Simulation summary

Formula; Space group; Case; Functional; Result
Cs2SnCl5Br; I4mm, no. 107; -; PET-OMat-S+D3(BJ) (machine-learned potential); volume 32 Å³/atom
Mg2Hg4Se3S3; P1, no. 1; -; PET-OMAD-S (machine-learned potential); bulk modulus K 53 GPa
KSiH3; P21/m; -; LDA; θ_D^el 358.5 K
MgMnPt2; Pmmm, no. 47; +1.5% [110] uniaxial strain; PET-OMat-S (machine-learned potential); volume 16 Å³/atom